First-principles data

Task: estimate the GGA-PBE result for Mg substituting for Ga (site 5 of 5) in Ga5AlSb6 in P1 (1 in 10).
Answer: substitutional energy 0.28 eV

Task: estimate the PET-OMat-S (machine-learned potential) result for Nb substituting for Zr in ZrO2 in P42/nmc (1 in 8).
Answer: substitutional energy 3.39 eV

Task: estimate the PBE+rVV10L result for the Sb(Mo) defect (site 1 of 3) in Mo2SSe3 in P-6m2 (1 in 12) (remark: doubtful: it includes the strain energy of another functional's geometry).
Answer: substitutional energy 4.41 eV

Task: estimate the GGA-PBE result for the Ga(Sn) defect in SnSi3C4 in P3m1 (under +1.5% of biaxial strain in the (0001) plane (on the ordered crystal's own axes), 1 in 4) (remark: doubtful).
Answer: substitutional energy -0.58 eV

Q: What does DFT-LDA give for the Ga(Si) defect in TiGeSi in Fdd2 (1 in 12) (remark: doubtful: it includes the strain energy of another functional's geometry)?
A: The substitutional energy is 0.26 eV.

Task: estimate the SCAN result for the N(C) defect in TiMoC (titanium molybdenum carbide) in P3m1 (1 in 9) (remark: doubtful: it includes the strain energy of another functional's geometry).
Answer: substitutional energy -1.49 eV

Q: What does GGA-PBE give for the Sn(Sb) defect in InAlSb2 (indium aluminum antimonide) in P-4m2 (1 in 16) (remark: doubtful: it includes the strain energy of another functional's geometry)?
A: The substitutional energy is 0.84 eV.

Q: What does PET-OMat-S+D3(BJ) (machine-learned potential) give for the Cu(Ag) defect in Na3AgO (sodium silver oxide) in R-3m (1 in 7)?
A: The substitutional energy is 0.84 eV.

Q: What does r²SCAN give for the C(N) defect (site 4 of 5) in Sc2In2GaN5 (scandium indium gallium nitride) in Cm (1 in 15)?
A: The substitutional energy is 3.30 eV.

Task: estimate the MACE-MPA-0 (machine-learned potential) result for Cd substituting for Cu in Cu2TlTe2 in I4/mmm (1 in 10).
Answer: substitutional energy -0.20 eV

Q: What does GGA-PBEsol give for the S(B) defect in AlB2-type YB2 (1 in 16) (remark: doubtful)?
A: The substitutional energy is -1.13 eV.

Task: estimate the PET-OMat-S (machine-learned potential) result for the Sr(Ba) defect in BaCaTi2O6 (barium calcium titanium oxide) in Amm2 (1 in 4).
Answer: substitutional energy -0.29 eV